Computed values

r2SCAN+rVV10 gives LaRuC2 [Amm2] (remark: doubtful: it includes the strain energy of another functional's geometry) an energy of formation of -0.3 eV per atom.
MACE-MPA-0 (machine-learned potential) predicts that Pt8CuAg [P4/m] has an energy of formation of 0.0 eV per atom.
hybrid DFT (HSE06) gives Ag3SbTe4 [C2/m] (remark: doubtful: it includes the strain energy of another functional's geometry) an energy of formation of -0.1 eV per atom.
DFT (PBEsol) gives Cs2WOBr5 [I4mm] (remark: doubtful: a missing or small moment may come from starting with too little spin, or none) an energy of formation of -1.5 eV per atom.
hybrid DFT (HSE06) gives Ir3P2 [P-4m2] an energy of formation of -0.5 eV per atom.
DFT (r2SCAN) gives MnFePtNi9 [P4mm] (remark: doubtful: it includes the strain energy of another functional's geometry) an energy of formation of -0.1 eV per atom.
PET-OMat-S (machine-learned potential) predicts that LuCu2GeP [I4mm] has an energy of formation of -0.5 eV per atom.
GAM gives PtCo8 [I4/mmm] (remark: doubtful: it includes the strain energy of another functional's geometry) an energy of formation of 0.0 eV per atom.
DFT (PBEsol) predicts that ZrVFe2Ir2Ga2 [P-4m2] has an energy of formation of -0.5 eV per atom.
SevenNet-0+D3(BJ) (machine-learned potential) predicts that Ag2InAsSe4 [I-4] has an energy of formation of -0.2 eV per atom.
PET-MAD-S 1.6 (machine-learned potential) gives Pd4Ag2Au3 [Immm] an energy of formation of -0.1 eV per atom.
DFT (PBEsol) gives V3Mn3Ge2 [Pmm2] an energy of formation of -0.3 eV per atom.
rVV10 gives Mn5Si2Al [I4/mmm] an energy of formation of -0.2 eV per atom.
PET-OMAD-S (machine-learned potential) gives Pt3Au [Cmmm] an energy of formation of 0.0 eV per atom.
r2SCAN+rVV10 gives Cr2Ga2S5 [P63/mmc] an energy of formation of -0.9 eV per atom.
DFT (r2SCAN) predicts that BaZnSb2 [I4/mmm] has an energy of formation of -0.7 eV per atom.
BEEF-vdW gives NiPtSi2 [Pmn21] an energy of formation of -0.5 eV per atom.
revTPSS gives Ni2Pd4Cu3In3 [P3m1] (remark: doubtful: it includes the strain energy of another functional's geometry) an energy of formation of -0.2 eV per atom.
DFT (PBEsol) predicts that NiTa2O6 (nickel tantalate) [Cmmm] (remark: not the ground state) has an energy of formation of -2.4 eV per atom.
PET-OMAD-S (machine-learned potential) predicts that MgCd6S3Se4 [R3m] has an energy of formation of -0.6 eV per atom.
DFT (PBEsol) predicts that CaBiO2Br [C2/m] has an energy of formation of -1.9 eV per atom.
DFT (PBEsol) predicts that CoNi4 [R-3m] has an energy of formation of 0.0 eV per atom.
optPBE-vdW gives Ti3V3C4 [P3m1] an energy of formation of -0.6 eV per atom.
TM predicts that GeSc2S2Te2 [Pmm2] (remark: doubtful: it includes the strain energy of another functional's geometry) has an energy of formation of -1.1 eV per atom.